Calculated properties

According to r²SCAN+rVV10, the reaction SiH3CH3(g) → SiH3* + CH3* (dissociative adsorption) at two neighbouring rebonded atoms at a step's foot (bare Si and bare Si) on otherwise H-covered Si(001)-2×1 with rebonded SB steps (4.73 nm² cell) (remark: this method missed its lab check on barriers) has an activation energy with respect to the adsorbed reactant of 1.01 eV, an ETS − E(separated reactants) of 0.70 eV, a reverse barrier height Eb,rev of 3.20 eV and a max(Ej − Ei) over all states i and later states j of the reaction path of 1.01 eV.

At the rev-vdW-DF2 level, ethylenediamine adsorbed on bare Cu(111) (molecular adsorption, coverage 1.14 nm⁻²) shows a minimum N-Cu distance between adsorbate N and surface Cu of 2.14 Å.

According to DD-RSH-CAM, Al in an interstitial position in ordered GeSe₀.₇₅S₀.₂₅ (space group P-1) (chemically ordered alloy) (remark: a lower state may be missing; this method missed its lab check) has a charge-state transition level (+3/+1) referenced to the VBM of 0.46 eV and a charge-state transition level (+3/+1) under the CBM of 0.95 eV.

At the TASK on r²SCAN geometries level, Si₃Ge:N (P-4m2, 4.17% of Si sites, [N] = 1.5×10²¹ cm⁻³) (ordered alloy, periodic array of neutral dopants, site beside 4 Si, at the undoped r2SCAN lattice, site symmetry m, no spin-orbit coupling) (remark: not checked against measurements; another form is close in energy, and other methods may prefer it) shows an energy of the conduction valley at 0.33 of the way from Γ to Z relative to the band edge (undoped host) of 0.254 eV and a change on doping in the energy of the conduction valley at 0.33 of the way from Γ to Z relative to the band edge of -0.027 eV.

According to DFT (PBEsol), a lone molybdenum adatom on a pseudomorphic Co monolayer film on Rh(111) (remark: the adatom is metastable, as it's lower once it enters or rearranges the surface; it's partly embedded in the top layer; the added element's arrangement is assumed) has a ΔE for adatom–surface atom exchange of -0.443 eV.

According to ωB97M-V//ωB97X-D3(BJ), the gas-phase dissociation BH2(NHtBu)⁺ → BH(NHtBu)⁺ + H (remark: not checked against measurements) has a fragmentation energy at 0 K of 1.32 eV.

According to RPBE, fcc Ir with a Σ19 (116)[1-10] symmetric tilt grain boundary (remark: not checked against measurements; the cut leaves faces that lie above the crystal's plain ones; may depend on the cell's size) has a work of separation of the interface of 4.14 J m⁻².

At the r2SCAN meta-GGA level, an In atom (bonded to 6 O; 3.80 Å from the defect) at an O vacancy (charge +2; the missing O was bonded to 3 In and 1 Zn; nearest metals Zn at 2.1 Å, In at 2.2 Å, In at 2.3 Å, In at 2.3 Å and Ga at 3.4 Å) in amorphous In-Ga-Zn oxide (In:Ga:Zn = 10:1:1) (remark: such values missed their lab check, which had only other elements; a learned potential made the glass) shows a ¹¹⁵In quadrupole coupling C_Q (eQV_zz/h) of 214 MHz and a quadrupolar asymmetry parameter ηQ of 0.61.

According to r²SCAN+rVV10, monoclinic (P21/c) HfO2 with Ca on 3.12% of the cation sites and compensating vacancies on 1.56% of the O sites (clamped to the polar phase's (001) plane at -2% biaxial strain, in its own lowest orientation, one quasi-random Hf31CaO63 cell) (remark: not checked against measurements) has a shortest edge length of the pseudo-cubic unit cell of 4.921 Å, an intermediate pseudocubic lattice constant of 5.131 Å and a longest pseudocubic lattice parameter of 5.345 Å.

At the DD-PBE0 level, nitrogen substituting for oxygen in amorphous gallium zinc oxide with Ga:Zn = 1:2 (former O site (4 × Zn, originally 1.90, 1.92, 1.95, 2.04 Å), EF at CB edge, vs. 1/2 N₂ and 1/2 O₂) (remark: a learned potential made the glass; not checked against measurements, and a related check on crystals missed; a single hole may be bound too weakly; one site in one model) shows a defect formation energy, q = 0 of 4.86 eV.

According to rev-vdW-DF2, N₂ on Mo(110) with 16.9 preadsorbed Si atoms per nm² (A = 1.12 nm²) (remark: this method missed its lab check on clean surfaces; it binds differently on the clean surface) has a ΔE_ads relative to the clean surface (positive = weaker adsorption) of 1.48 eV.

At the r²SCAN+rVV10//rev-vdW-DF2 level, N₂(a) → 2 N(a) over Co(0001) (remark: not checked against measurements) shows a reaction energy relative to isolated adsorbed species, without coadsorbate interactions of 0.26 eV.

At the r²SCAN+rVV10 level, an unsupported orthorhombic TiO₂(100) film (α-PbO₂ type, Pbcn, 4 cation layers) (hkl relative to a 4.5 Å × 5.5 Å × 4.9 Å cell, unpassivated) (remark: not checked against measurements; these methods wrongly put other TiO2 phases below rutile) shows an energy relative to bulk rutile (P42/mnm) of 690.6 meV per cation and a relative energy of the corresponding bulk phase (bulk rutile, P42/mnm, taken as zero) of -26.6 meV per cation.

At the r²SCAN+rVV10//rev-vdW-DF2 level, the reaction Ru(C2H5)Cp(CO)2* → Ru(C2H4)Cp(CO)2* + H* on Ru(0001) precovered with 10.1 O per nm² (A = 1.59 nm²) (remark: the same calculation in rev-vdW-DF2 missed its lab check on clean surfaces' barriers) shows a forward barrier Ea,fwd, referenced to the adsorbed reactant of 1.07 eV.

At the HSE06-D3(BJ)//r²SCAN+rVV10 level, the reaction O-H* + MoCp2H2 → O-MoH(C5H5)2* + H2 (MoCp2H2 = bis(cyclopentadienyl)dihydridomolybdenum) at a full inhibitor layer of bis(dimethylamino)dimethylsilane (bound by SiMe2(NMe2)2 + H* → SiC4H12N* + C2H7N; 2.1 per nm²) on amorphous SiO2 with 4.1 OH per nm² (1.45 nm² cell) (remark: not checked against measurements; one patch of a glass that a learned potential made; the slab has a lower form) shows a reaction energy from the separated reactants to the adsorbed products of 0.44 eV.

At the LAK on r²SCAN geometries level, an O atom (bonded to 3 In and 1 Ga; 3.43 Å from the defect) at interstitial H (charge +1; as a hydroxyl; nearest metals In at 2.6 Å, In at 2.6 Å, In at 2.9 Å, In at 3.2 Å and Ga at 3.4 Å) in amorphous InGaO_x (In/Ga = 2/1) (remark: such values missed their lab check; a learned potential made the glass) shows a NQCC C_Q for ¹⁷O of -2.28 MHz.

According to ωB97X-D3(BJ), gaseous RhBr(CO)2⁺ (doublet, cation of: bromodicarbonylrhodium) has a zero-point vibrational energy of 0.470 eV, a lowest vibrational frequency in the harmonic approximation of 62 1/cm and a highest harmonic vibrational frequency of 2316 1/cm.

According to r²SCAN ΔSCF on r²SCAN+rVV10 geometries, an O atom (bonded to Ta of the surface) of reacted N2O (split into N2 (on Ta) and O (on Ta)) on bare cubic TaN(100), distorted (coverage 0.65 per nm²) (remark: not checked against measurements; the thin slab distorts; the surface is metastable, as it has a lower form; the slab is probably too thin, so it may be 0.4 eV off; other products may be lower) has an O 1s binding energy plus the adsorbate-free surface's work function minus the 1s binding energy of O bonded to N in gaseous N₂O of -8.49 eV, a ΔBE_initial(O 1s) vs. O bonded to N in N₂O(g), with Φ of the adsorbate-free surface added of -3.85 eV and a core-hole screening part of the O 1s CLS relative to O bonded to N in an isolated N₂O molecule, with the pre-adsorption surface work function added to the binding energy of -4.64 eV.

At the r2SCAN meta-GGA level, B on Si's site next to B on Si's site in beta-Si3N4 (space group P63/m) (in its lowest form at each charge) (remark: the supercell may bias an open shell's anisotropy; not checked against measurements) shows a slope of defect formation energy vs. (001) biaxial tensile strain, charge state -1, Fermi level at VBM of 280 meV/%, a lowest slope of formation energy vs. tensile strain among defect orientations, uniaxial stress along [100], charge -1, Fermi level at the valence band maximum of 74 meV/% and a maximum strain derivative of the defect formation energy over orientations, uniaxial tension along [100], charge state -1, Fermi level at the VBM of 92 meV/%.

According to r²SCAN+rVV10//rev-vdW-DF2, the reaction CH₃CHCH(a) → CH₂CHCH(a) + H(a) on RhSi(011) in the MnP structure with Si termination (axes b < a < c) (remark: not checked against measurements) has a reaction energy relative to isolated adsorbed species, without coadsorbate interactions of -0.20 eV.

According to CCSD(T)//ωB97X-D3(BJ), the gas-phase dissociative electron attachment e⁻ + AsHMe2 → AsHMe⁻ + CH3 (remark: not checked against measurements) has a reaction threshold energy from thermochemistry at 0 K of 1.75 eV.

At the ωB97M-V/C-PCM//B3LYP-D4 level, the reaction Si(SiH₃)₂(OH)-SiH₃ + H2O (Si-Si cleavage, aqueous, Si cluster model) (associative reaction in pure water with 6 more waters included explicitly) (remark: this method missed its lab check; in ωB97M-V/SMD it lies below a neighboring minimum, so is no barrier from that side) shows a G_rel of the 3rd TS (H transfer, T = 25 °C, zero at separated reactants) of 90.6 kJ/mol.

At the HSE06 hybrid DFT level, an N dangling bond (backed by two Si) with added H near the interface of Si2N2O on Si(001) (4.6 Å into the amorphous Si2N2O from interface 1) (remark: one site in one model; a lower structure may be missing; not checked against measurements) shows a defect passivation energy with chemical potentials set by H₂ molecules (Fermi energy at Si midgap, negative if exothermic) of -1.53 eV.

According to rev-vdW-DF2 on r²SCAN+rVV10 geometries, the reaction Si-O + H2O → Si-OH + H-O of one molecule with one Si-O bond in BSG (Si₃₀B₈O₇₂, B:Si = 4:15) (lowest value found among bonds of this type) (remark: the same calculation in r2SCAN+rVV10 missed its lab check on reaction energies; the glass is a bond-switching model) has a reaction energy ΔE referenced to the isolated molecule and the bare glass, negative if favorable of -0.63 eV.

According to r²SCAN+rVV10, one Mg atom on a free-standing h-BN sheet, one layer thick, with a 21.8° grain boundary built from 5-7 dislocation cores with N-N bonds (remark: not checked against measurements; the highest hop lies on one face, not in the crossing) has a through-layer migration barrier for an atom landing on the upper face, relative to its landing site of 1.72 eV and an energy barrier for penetration through the sheet from below, measured from the landing site of 2.05 eV.

According to transition-state theory on r²SCAN+rVV10, the reaction Mo(MeCp)(CO)2(NO) → Mo(MeCp)(CO)(NO)* + CO (Mo(MeCp)(CO)2(NO) = dicarbonyl(methylcyclopentadienyl)(nitrosyl)molybdenum) on OH-terminated amorphous Al₂O₃ (7.2 OH nm⁻²) (lateral cell area 1.11 nm², under 10 Pa of gas) (remark: this method missed its lab check on sticking probabilities; one patch of a glass that a learned potential made; the slab has a lower form) has a lg(r_net / s⁻¹) per site, competing pathways excluded, T = 150 °C of -4.7, a lg(r_net / s⁻¹) per site, competing pathways excluded, T = 250 °C of -4.3, a lg(r_net / s⁻¹) per site, competing pathways excluded, T = 350 °C of -4.0 and a lg(r_net / s⁻¹) per site, competing pathways excluded, T = 450 °C of -3.8.

According to r2SCAN meta-GGA, cleavage on the (001) plane of Ga2O3 (space group C2/m) (β-gallia-type structure, axes b < c < a, β = 104°, cut between atomic planes 0.71 Å apart, with O outermost on both sides) has a dangling-bond density of the as-cut surface of 21.4 per nm² and a longitudinal elastic constant normal to the plane of 357 GPa.

At the CCSD(T)//ωB97X-D3(BJ) level, the reaction As(SiH₃)₂(g) + e⁻ → As(SiH₃)⁻(g) + SiH₃⁺(g) + e⁻ (remark: not checked against measurements) shows a reaction threshold energy from thermochemistry at 0 K of 9.12 eV.

At the PBE0-D3(BJ) level, gaseous Ti(MeCp)Br3 shows a dipole moment of the molecule, μ of 4.68 D, an E_HOMO of -7.45 eV, a computed HOMO–LUMO gap of 4.57 eV, a zero-point vibrational correction of 305.1 kJ/mol, a S°_298 of 474 J/(mol K) and a calculated harmonic wavenumber of the strongest IR absorption band of 852 1/cm.

According to DFT-LDA, monoclinic (P21/c) HfO2 with Ba on 3.12% of the cation sites and compensating vacancies on 1.56% of the O sites (clamped to the polar phase's (111) plane at +2% biaxial strain, in its own lowest orientation, one quasi-random Hf31BaO63 cell) (remark: not checked against measurements) has a shortest edge length of the pseudo-cubic unit cell of 4.898 Å, an intermediate pseudocubic lattice constant of 5.067 Å and a longest pseudocubic lattice parameter of 5.271 Å.

At the PBE0-D3(BJ) on r²SCAN+rVV10 geometries level, the reaction Si-C + NH3 → Si-NH2 + H-C of one molecule with one Si-C bond in hydrogenated amorphous silicon carbide (a-SiC:H, 42 at.% H, Si₄₀C₄₄H₆₀ cell) (for cleavage of one typical Si–C bond of length 1.91 Å, Si center bound to 4 C, departing C bound to 1 H and 3 Si, angles at C of 107°, 111° and 115° to the bond) (remark: the glass is a bond-switching model) shows a computed supercell bandgap at the Γ point prior to insertion of the molecule of 4.47 eV, a computed HOMO–LUMO gap of the reactant-complex cell at Γ of 4.34 eV, a computed Γ-point band gap of the cell at the transition state of 4.41 eV and a computed Eg(Γ) of the product cell of 4.49 eV.

At the G₀W₀@r²SCAN + r²SCAN+rVV10 relaxation energies level, substitutional Ti on the In site in zinc-blende indium(III) phosphide (space group F-43m) (remark: less sure for a partly filled d or f shell; not converged with the cell's size; not checked against measurements) shows a charge-state transition level (+1/0) referenced to the VBM of 1.05 eV. As measured, InP (F-43m) has a defect level below the conduction band of 0.63 eV (for Ti, donor, Ti4+/Ti3+, DLTS).